Computed values

Q: What does PBEsol give for t-phase ZrO2 (P42/nmc) with 6.25% In (cation-site basis) and 1.56% compensating O vacancies (O-site basis) (clamped to the polar phase's (111) plane at -2% biaxial strain, in its own lowest orientation, one quasi-random Zr30In2O63 cell) (remark: the same calculation in r2SCAN+rVV10 missed its lab check; linear only in small fields)?
A: The mean static k value at fixed strain is 42.7, the clamped static out-of-plane κ for a fourfold axis about 55° to the film normal is 54.0, the lowest principal low-frequency permittivity at constant strain, electronic plus ionic is 20.4, the intermediate principal low-frequency dielectric constant at constant strain, ionic plus electronic is 40.4 and the maximum principal value of the clamped static dielectric tensor (constant strain) is 67.2.

Q: What does r2SCAN+rVV10 give for the etch step (*O)SiF3 + MeOH(g) → *OH + SiF3(OCH3)(g) (MeOH breaking the last Si-O back bond; once the site has reacted with 1 HF) on (0001)-oriented α-quartz (SiO2) with 9.7 × 10¹⁴ geminal surface hydroxyls per cm² (1.44 nm² cell) (remark: not checked against measurements; a better way to the gas may need less)?
A: The desorption energy E_des of the volatile product is 0.45 eV.

Task: estimate the r2SCAN+rVV10 result for wurtzite GaN in which Mg replaces 12.5% of the cations and 4.17% of the N sites are left vacant for charge compensation (stress-free, one quasi-random Ga42Mg6N46 cell, uniform polarization reversal through the layered hexagonal structure).
Answer: Ps along c (ΔP/2) 122.9 μC/cm2, mean displacement of the anion sublattice relative to the cation sublattice 1.253 Å and path-averaged effective charge of an anion -2.97 e

Q: What does DD-PBE0 give for F_O in amorphous In-Ga-Zn-O (In:Ga:Zn = 3:1:2) (at an O site originally bonded to In at 2.09 Å, In at 2.10 Å, In at 2.15 Å, Fermi level at the conduction band minimum, against ½F2 and ½O2) (remark: a learned potential made the glass; not checked against measurements; one site in one model; includes a lasting rearrangement of the glass)?
A: The ΔEf (charge -1) is -0.02 eV.

Q: What does ωB97M(2)//PBE0-D3(BJ) give for the gas-phase reaction [Ga(iBu)3]2 → 2 Ga(iBu)3 (remark: the dimer is a loose pair)?
A: The ΔH_298K of dissociation is 27.5 kJ mol⁻¹.

Q: What does r2SCAN give for mercury replacing hafnium in m-hafnium oxide (net spin 1 μB at charge -3 and 0 μB at charge -4, in a metastable form at charge -4) (remark: one charge is never the lowest (negative U); from an extrapolated curve; such values missed their lab check)?
A: The E(q = -4, Req of q = -3) − E(q = -4, Req of q = -4) is 1.55 eV.

Q: What does CCSD(T)//ωB97X-D3(BJ) give for the gas-phase dissociative ionization e⁻ + BCl2(NEtMe) → BCl2 + NEtMe⁺ (rearranged) + 2 e⁻ (remark: not checked against measurements)?
A: The thermochemical threshold at 0 K is 10.61 eV.

Q: What does r2SCAN with semicore states give for an O atom (bonded to 2 In, 1 Ga and 1 Zn at 1.92 to 2.27 Å) in amorphous phase of In-Ga-Zn-O with 2:2:1 cation stoichiometry (defect-free, quenched sample 7) (remark: such values missed their lab check; a learned potential made the glass)?
A: The ¹⁷O C_Q is 1.99 MHz.

Q: What does PBEsol at r2SCAN's lattice give for C on O's site next to Ga on Al's site in α-Al2O3 (R-3c) (charge +2, C1 symmetry, local vibrational mode: the only one) (remark: its lab check passed, but had no case like this)?
A: The harmonic wavenumber ν̃ is 929 1/cm.

Q: What does r2SCAN give for an O atom (bonded to 4 In; 3.29 Å from the defect) at an O vacancy holding one H (charge -1; as H on metal; the missing O was bonded to 3 In and 1 Ga; nearest metals In at 1.8 Å, In at 2.4 Å, Ga at 2.6 Å, In at 3.5 Å and In at 3.6 Å) in amorphous phase of In-Ga-Zn-O with 2:1:1 cation stoichiometry (remark: such values missed their lab check; a learned potential made the glass; it may ionize in a larger cell; metals trap two of the electrons, and in HSE06 such forms are almost never as stable as charge +1; includes a lasting rearrangement of the glass)?
A: The ¹⁷O C_Q is 1.57 MHz and the asymmetry parameter of the nuclear quadrupole interaction is 0.38.

Q: What does RPBE on r2SCAN geometries give for vacancy-mediated migration of silicon in cubic Al3Sc (scandium trialuminide) (Pm-3m, #221) (on Al's site, paired with a vacancy of Al, rich limits set by the pure elements or spontaneous vacancies, ignoring other compounds) (remark: the same calculation in r2SCAN missed its lab check; diffusion in real samples may be far faster)?
A: The activation energy of diffusion with equilibrium vacancies, Al-rich is 2.19 eV and the activation energy of diffusion with equilibrium vacancies, Sc-rich is 1.60 eV.

Q: What does r2SCAN+rVV10 give for Si0.5Ge0.5(100)-(2×1), one Cl per dimer atom, with 1.6 Cl per nm² then replaced by F (1.23 nm² cell) (remark: from a provisional projection; one random arrangement of the alloy)?
A: The average ICOHP per intact back bond to Ge or Si prior to modification, for surface Si subsequently coordinated by 1 added F is -5.27 eV and the average ICOHP per intact back bond to Ge or Si on the modified surface, for surface Si coordinated by 1 added F is -5.43 eV.

Task: estimate the r2SCAN+rVV10//rev-vdW-DF2 result for the splitting of an adsorbed Si2H6 molecule into 2 SiH3 adspecies on Ni/Si-terminated NiSi(111) (remark: the same calculation in rev-vdW-DF2 missed its lab check).
Answer: barrier height from the adsorbed reactant to the transition state 0.53 eV and transition-state level on the energy profile, with the gas-phase reactant as zero -0.07 eV

Q: What does PBEsol on HSE06 geometries give for the mean line of the regular As atoms inside the GaAs in a stack of Al0.25Ga0.75As grown pseudomorphically on GaAs(001) (remark: one small model of the interface; the alloy is an ordered stand-in)?
A: The RMS deviation of per-atom initial-state As 3d shifts from their mean is 0.00 eV.

Q: What does r2SCAN give for an H atom (neighbours Zn at 1.88 Å (which has 4 O), In at 1.90 Å (4 O), Zn at 1.93 Å (4 O); nearest O at 2.83 and 2.84 Å) at an O vacancy holding one H (charge +1; as H on metal; the missing O was bonded to 1 In and 3 Zn; nearest metals Zn at 1.9 Å, In at 1.9 Å, Zn at 2.1 Å, Zn at 2.6 Å and Zn at 3.3 Å) in amorphous indium zinc oxide with an atomic In:Zn ratio of 1:1 (remark: such values missed their lab check, which had only other elements; a learned potential made the glass)?
A: The ²H quadrupolar coupling constant (C_Q) is -0.035 MHz and the asymmetry parameter of the nuclear quadrupole interaction is 0.83.

Task: estimate the r2SCAN-D4//ωB97X-D3(BJ) result for the gas-phase DI channel e⁻ + GeClI3 → 2e⁻ + GeClI2⁺ + I (remark: not checked against measurements).
Answer: thermochemical threshold at 0 K 10.17 eV